Simulation summary

* RuBi4I2 (I4/m, No. 87): r2SCAN+rVV10 density-of-states mass of conduction electrons 2.3 m_e, effective conduction band density of states (300 K) 8.7e+19 cm^-3, energy separation between the two lowest conduction bands 0.00 eV, hole effective mass 3.5 m_e, density-of-states mass md* for holes 7.5 m_e, valence band effective density of states Nv at 300 K 5.2e+20 cm^-3
* AgCoS2 (R-3m, No. 166): r²SCAN theoretical E_gap 0.63 eV
* CuGaBrCl3 (P1, No. 1): r2SCAN+rVV10 Bader volume averaged over Cu sites 14.9 Å^3, Bader volume averaged over Ga sites 11.4 Å^3, Bader volume averaged over Br sites 33.7 Å^3, Bader volume averaged over Cl sites 29.3 Å^3
* Mg2Ag2Au3 (C2/m): r²SCAN average QTAIM charge of Mg 1.61 e, average QTAIM charge of Ag -0.46 e, average QTAIM charge of Au -0.77 e